r²SCAN on r²SCAN+rVV10 geometries predicts that a surface Ru atom (bonded to 9 Ru, and to C of the adsorbate; level with the adsorbate-free surface's top heavy atom; one of 3 alike) beside reacted SiMe3(OEt) (split into C4H11OSi (on Ru) and CH3 (on Ru)) on bare Ru(0001) (coverage 0.99 per nm²) (remark: other products may be lower) has a Bader effective charge of ruthenium in the ground state of 0.06 e and a QTAIM charge of Ru in the presence of the core hole, including the hole's charge of -0.23 e.